Simulation summary

We ran PBEsol on a (001) slab of NbV$_2$Ga$_2$ (~10 Å thick ({110} of the parent tetragonal lattice), outermost V replaced by Ti) and found that its average nearest-neighbor distance ⟨d$_{NN}$⟩ is 2.612 Å, its thickness between the outermost atoms is 8.469 Å and its nearest-neighbour distance from a substitution site to the rest of the slab is 2.595 Å.

We ran r²SCAN on the (001) surface of Sc3GeTe2 (space group Fddd) (12.0 Å film) and found that its average nearest-neighbor distance ⟨d$_{NN}$⟩ is 2.767 Å, its distance between the top and bottom atomic planes of the slab is 10.43 Å and its smallest interatomic separation is 2.686 Å.

We ran PBEsol on a (110) slab of Ca$_2$Pd$_3$ (~9 Å thick, outermost Ca replaced by Ba) and found that its average nearest-neighbor distance ⟨d$_{NN}$⟩ is 2.718 Å, its thickness between the outermost atoms is 8.955 Å and its nearest-neighbour distance from a substitution site to the rest of the slab is 2.829 Å.

We ran r²SCAN on the (111) facet of Hf$_2$Co$_6$B (space group No. 225) (d$_{slab}$ = 4.3 Å) and found that its average nearest-neighbor distance ⟨d$_{NN}$⟩ is 2.078 Å, its distance between the top and bottom atomic planes of the slab is 2.261 Å and its smallest interatomic separation is 1.941 Å.

When the (100) facet of samarium oxybromide (SmOBr) (space group No. 129) (d$_{slab}$ = 3.9 Å) is calculated with PBEsol, the average nearest-neighbor distance ⟨d$_{NN}$⟩ is 2.471 Å, the distance between the top and bottom atomic planes of the slab is 2.879 Å and the smallest interatomic separation is 2.209 Å.

We ran r²SCAN on the (110) facet of Pt$_3$AuZn$_4$ (space group No. 123) (d$_{slab}$ = 8.1 Å) and found that its average nearest-neighbor distance ⟨d$_{NN}$⟩ is 2.627 Å, its distance between the top and bottom atomic planes of the slab is 6.335 Å and its smallest interatomic separation is 2.554 Å.

We ran r²SCAN on the (001) facet of lutetium dodecaboride (LuB$_{12}$) (space group No. 225) (d$_{slab}$ = 7.4 Å) and found that its average nearest-neighbor distance ⟨d$_{NN}$⟩ is 1.744 Å, its distance between the top and bottom atomic planes of the slab is 6.015 Å and its smallest interatomic separation is 1.642 Å.

When a free-standing 2D crystal of NbCrS$_5$ (space group No. 11) (2-layer) is calculated with r2SCAN+rVV10, the average nearest-neighbor distance ⟨d$_{NN}$⟩ is 2.292 Å, the thickness between the outermost atoms is 15.12 Å and the average layer-to-layer distance is 7.843 Å.

We ran r²SCAN on the (001) facet of Ag$_8$Cu (space group No. 2) (d$_{slab}$ = 6.1 Å) and found that its average nearest-neighbor distance ⟨d$_{NN}$⟩ is 2.735 Å, its distance between the top and bottom atomic planes of the slab is 5.056 Å and its smallest interatomic separation is 2.663 Å.

When the (10-10) facet of CsVI$_3$ (space group No. 194) (d$_{slab}$ = 20.7 Å) is calculated with HSE06 (remark: not the ground state), the average nearest-neighbor distance ⟨d$_{NN}$⟩ is 3.099 Å, the distance between the top and bottom atomic planes of the slab is 18.89 Å and the smallest interatomic separation is 2.850 Å.

When the (001) surface of Ni2AuCu8 (space group C2/m) (11.0 Å film) is calculated with r²SCAN, the average nearest-neighbor distance ⟨d$_{NN}$⟩ is 2.454 Å, the distance between the top and bottom atomic planes of the slab is 10.47 Å and the smallest interatomic separation is 2.416 Å.

When the (11-20) facet of SrNiCu$_2$ (space group No. 160) (d$_{slab}$ = 8.2 Å) is calculated with r²SCAN, the average nearest-neighbor distance ⟨d$_{NN}$⟩ is 2.477 Å, the distance between the top and bottom atomic planes of the slab is 6.626 Å and the smallest interatomic separation is 2.323 Å.

We ran HSE06 on the (11-20) facet of BaVF$_6$ (space group No. 166) (d$_{slab}$ = 3.7 Å) and found that its average nearest-neighbor distance ⟨d$_{NN}$⟩ is 1.943 Å, its distance between the top and bottom atomic planes of the slab is 2.546 Å and its smallest interatomic separation is 1.826 Å.

We ran PBEsol on the (110) facet of VMn$_5$Ga$_4$ (space group No. 123) (d$_{slab}$ = 4.0 Å) (remark: doubtful) and found that its average nearest-neighbor distance ⟨d$_{NN}$⟩ is 2.504 Å, its distance between the top and bottom atomic planes of the slab is 2.982 Å and its smallest interatomic separation is 2.380 Å.

We ran r²SCAN on the (10-10) surface of YPt2Sn (space group P63/mmc) (7.8 Å film) and found that its average nearest-neighbor distance ⟨d$_{NN}$⟩ is 2.719 Å, its distance between the top and bottom atomic planes of the slab is 6.132 Å and its smallest interatomic separation is 2.636 Å.

When the (100) facet of LaIr$_2$Ge$_2$ (space group No. 129) (d$_{slab}$ = 6.4 Å) is calculated with r²SCAN, the average nearest-neighbor distance ⟨d$_{NN}$⟩ is 2.577 Å, the distance between the top and bottom atomic planes of the slab is 4.572 Å and the smallest interatomic separation is 2.393 Å.

We ran r²SCAN on the (10-10) facet of Hf$_3$RhCo$_2$Al$_3$ (space group No. 189) (d$_{slab}$ = 17.8 Å) and found that its average nearest-neighbor distance ⟨d$_{NN}$⟩ is 2.542 Å, its distance between the top and bottom atomic planes of the slab is 16.55 Å and its smallest interatomic separation is 2.460 Å.

When a sheet of In2SiS3 (space group P-1) (2 layers) is calculated with rVV10, the average nearest-neighbor distance ⟨d$_{NN}$⟩ is 2.400 Å, the thickness between the outermost atoms is 10.18 Å and the average layer-to-layer distance is 5.909 Å.

When the (100) facet of PdAuAgIn (space group No. 119) (d$_{slab}$ = 8.3 Å) is calculated with r²SCAN, the average nearest-neighbor distance ⟨d$_{NN}$⟩ is 2.806 Å, the distance between the top and bottom atomic planes of the slab is 6.652 Å and the smallest interatomic separation is 2.768 Å.

We ran r²SCAN on the (010) facet of Pd$_5$CuGa$_6$ (space group No. 65) (d$_{slab}$ = 19.5 Å) and found that its average nearest-neighbor distance ⟨d$_{NN}$⟩ is 2.612 Å, its distance between the top and bottom atomic planes of the slab is 17.66 Å and its smallest interatomic separation is 2.553 Å.

We ran r²SCAN on the (100) facet of Au$_3$InAl (space group No. 11) (d$_{slab}$ = 10.8 Å) and found that its average nearest-neighbor distance ⟨d$_{NN}$⟩ is 2.656 Å, its distance between the top and bottom atomic planes of the slab is 10.59 Å and its smallest interatomic separation is 2.563 Å.

When the (11-20) facet of In$_4$P$_3$As (space group No. 160) (d$_{slab}$ = 4.2 Å) is calculated with HSE06, the average nearest-neighbor distance ⟨d$_{NN}$⟩ is 2.501 Å, the distance between the top and bottom atomic planes of the slab is 2.828 Å and the smallest interatomic separation is 2.482 Å.

We ran r²SCAN on the (110) facet of LaYAgCu (space group No. 216) (d$_{slab}$ = 5.1 Å) and found that its average nearest-neighbor distance ⟨d$_{NN}$⟩ is 2.822 Å, its distance between the top and bottom atomic planes of the slab is 3.217 Å and its smallest interatomic separation is 2.767 Å.

When a (100) slab of RuIn$_3$ (~7 Å thick, outermost In replaced by Pb) is calculated with PBEsol, the average nearest-neighbor distance ⟨d$_{NN}$⟩ is 2.702 Å, the thickness between the outermost atoms is 6.629 Å and the nearest-neighbour distance from a substitution site to the rest of the slab is 2.716 Å.